First-principles data

With vdW-DF2, we obtain for the (0001) surface of Fe7Co2 (P-3m1) (21.8 Å film) a workfunction of 3.63 eV.